Computed values

powellite (CaMoO$_{4}$) was studied in r2SCAN, where its rigidity modulus equals 41 GPa and its elastic modulus equals 105 GPa. In experiments on CaMoO4 (I41/a), the shear modulus is 40 GPa and the Young's modulus is 103 GPa.
NiRhSr$_{2}$ (R3m) was studied in r2SCAN, where its incompressibility equals 26 GPa.